Calculated properties

| Formula | Symmetry | Functional | Remark | Total magnetic moment per atom [Bohr magnetons per atom] |
|---|---|---|---|---|
| orthorhombic O₂Rb₂Sn | No. 19 | r2SCAN | - | 0.0 |
| CuFeSiO4 | Fdd2 | r2SCAN+rVV10 | - | 0.0 |
| rhombohedral BaCoLaO₆Pd | No. 148 | r2SCAN+U | the magnetic order is undecided | 0.2 |
| trigonal H₆K₂Ni | No. 164 | r2SCAN | - | 0.0 |
| tetragonal Ba₂Eu₂Hf₃O₁₀ | No. 139 | PBE | - | 0.8 |
| RbAlSiS4 | I-4 | r2SCAN+rVV10 | - | 0.0 |
| tetragonal AgO₃V | No. 82 | PBE | - | 0.0 |
| TiNi2P2 | P-3m1 | r2SCAN+rVV10 | - | 0.0 |
| monoclinic FeLiNiO₃ | No. 5 | r2SCAN+U | - | 0.0 |
| hexagonal Fe₃Li₂Ni₉P₆Si | No. 174 | r2SCAN | - | 0.3 |
| orthorhombic CoNa₄O₄ | No. 63 | r2SCAN | - | 0.0 |
| orthorhombic AlSbTe | No. 26 | r2SCANh | - | 0.0 |
| cubic BInLa₃ | No. 221 | r2SCAN | - | 0.0 |
| monoclinic Nd₃(OH)₉·4H₂O | No. 11 | r2SCAN+rVV10 | 4f moments left out | 0.0 |
| rhombohedral AgAlCs₂F₆ | No. 166 | r2SCAN | - | 0.0 |
| MgAl2P2 | R-3m | r2SCAN | - | 0.0 |
| Tl2GeBr6 | Fm-3m | rev-vdW-DF2 | - | 0.0 |
| orthorhombic Cl₄CsFe | No. 40 | r2SCAN+U+rVV10 | - | 0.0 |
| cubic CuNNi₃ | No. 221 | PBE | - | 0.1 |
| cubic Cu₄MgY | No. 216 | PBE | - | 0.0 |
| orthorhombic HgPd₂Sb₂ | No. 59 | r2SCAN+rVV10 | - | 0.0 |
| NaCl-type SbY | - | r2SCAN+rVV10 | - | 0.0 |
| orthorhombic Fe₅Si₄Ti | No. 71 | PBE | - | 0.0 |
| monoclinic F₉Fr₃Mn₂ | No. 5 | r2SCAN+U+rVV10 | the magnetic order is undecided | 0.6 |